crystal  symmetry  system  functional  remark  result
monoclinic O₂Zr  P2₁/c  substitutional gallium impurity at the zirconium site adjacent to a substitutional tantalum impurity at the zirconium site, charge +1, spin 1/2, about C1 symmetry, nucleus: Zr with 7 O at 2.04 to 2.30 Å, 2.3 Å from the atom with the most spin  PBEsol on HSE06 geometries  a lower, rearranged state exists  quadrupole coupling eQVzz/h of ⁹¹Zr -23.2 MHz; net spin on the atom (in its Voronoi cell) -0.010 electrons
a-In-Zn-O (cation ratio In:Zn = 1:2)  -  O atom (neighbours Zn at 1.91 Å (which has 4 O), Zn at 2.01 Å (5 O), Zn at 2.06 Å (4 O), In at 2.12 Å (6 O)), no defects, quench #7, broadening = 1 eV, energy calibrated to expt. ZnO peak  r2SCAN with half a core hole  not checked against measurements; a learned potential made the glass  peak cross-section of the O K-edge absorption (1st of 3 peaks) 0.78 Mb; peak cross-section of the O K-edge absorption (2nd of 3 peaks) 1.01 Mb; peak cross-section of the O K-edge absorption (3rd of 3 peaks) 0.50 Mb
HfO₂/SiO₂ on a (110)-oriented silicon substrate  -  Hf atom (bonded to 5 O at 1.98 to 2.15 Å; 2.0 Å from the defect's centre; 0.2 Å into the amorphous SiO2 from the SiO2/HfO2 interface nearest the channel's upper face) at an O vacancy (charge 0; 1.5 Å into the amorphous HfO2 from the SiO2/HfO2 interface nearest the channel's upper face) in a stack  HSE06 ΔSCF  atoms' shifts narrowly missed their lab check; one small model of the interface; a final state kept from drawing electrons into an empty level; the frozen core made Hf's shifts 21% too large in test molecules; includes this model's interface dipole  core-level Hf 4f binding-energy shift (relative to the mean line inside the amorphous HfO2 without the defect) -0.02 eV
GaN (101̄0) slab with every top Ga bonded to one OH and every top N to one H, after swapping 1.0 OH/nm² for Cl  -  reaction OH(surface) + 1/2 Cl2(g) → Cl(surface) + 1/2 O2(g) + 1/2 H2(g), 0.99 nm² surface cell  HSE06//r2SCAN+rVV10  not checked against measurements  mean reaction energy (from zero up to this coverage) 1.09 eV